{"compound": "Ca₂CdPAs", "space_group": "Cmc2₁", "method": "PBEsol", "remark": "doubtful", "average ε_∞": 10.35, "zero-frequency electronic refractive index (directional average)": 3.217}